1. a-InGaZnO₄ (cooling rate 3 K/ps), O atom (bonded to 4 In; 3.68 Å from the defect) at interstitial H (charge -1; as H on metal; nearest metals Zn at 1.6 Å, Zn at 1.7 Å, Ga at 2.7 Å, In at 2.9 Å and In at 3.3 Å): HSE06 on r²SCAN geometries (remark: such values missed their lab check; a learned potential made the glass; usually not the lowest form at this charge) C_Q (e²qQ/h) of ¹⁷O 3.10 MHz